We ran r2SCAN meta-GGA on VAu2N [Imm2] and found that its net magnetic moment μ is 0.0 μB per atom. We ran r²SCAN+U on La14Cr14O39 [C2] and found that its net magnetic moment μ is 0.0 μB per atom. When Cu$_{5}$O$_{7}$ [C2/c] is calculated with r2SCAN meta-GGA (remark: the magnetic order is undecided), the net magnetic moment μ is 0.1 μB per atom. We ran r2SCAN meta-GGA on AgCo3Ru4O12 [Im-3] and found that its net magnetic moment μ is 0.0 μB per atom. When Th$_{2}$Fe$_{3}$Si$_{4}$ [Cmcm] is calculated with r2SCAN meta-GGA, the net magnetic moment μ is 0.0 μB per atom. We ran r2SCAN meta-GGA on Mg$_{3}$Mn$_{2}$N$_{4}$ [I4/mmm] and found that its net magnetic moment μ is 0.0 μB per atom. We ran rev-vdW-DF2 on K$_{3}$TaSe$_{5}$ [P2$_{1}$] and found that its net magnetic moment μ is 0.0 μB per atom. We ran r²SCAN+rVV10 on FeHfNS$_{2}$ [P-3m1] (remark: the magnetic order is undecided) and found that its net magnetic moment μ is 0.0 μB per atom. We ran r2SCAN meta-GGA on Ag$_{3}$AlGe$_{2}$ [P6$_{3}$/mmc] and found that its net magnetic moment μ is 0.0 μB per atom. We ran DFT (PBEsol) on Nb$_{2}$Fe [Pmmm] and found that its net magnetic moment μ is 0.3 μB per atom. We ran r2SCAN meta-GGA on LaNiMn$_{2}$N$_{3}$ [P2$_{1}$2$_{1}$2$_{1}$] and found that its net magnetic moment μ is 0.0 μB per atom. When Ga$_{2}$TaTe$_{5}$ [P2$_{1}$/m] is calculated with r²SCAN+rVV10, the net magnetic moment μ is 0.0 μB per atom. When BeZrTe [P-3m1] is calculated with r2SCAN meta-GGA, the net magnetic moment μ is 0.0 μB per atom. We ran r²SCAN+rVV10 on Mn7Rh8P [Pm-3m] and found that its net magnetic moment μ is 1.9 μB per atom. When Ag$_{2}$Hg$_{2}$GeO$_{5}$ [I4$_{1}$/amd] is calculated with r²SCAN+rVV10, the net magnetic moment μ is 0.0 μB per atom. When La2AlSe5 [Pmc21] is calculated with r²SCAN+rVV10, the net magnetic moment μ is 0.0 μB per atom.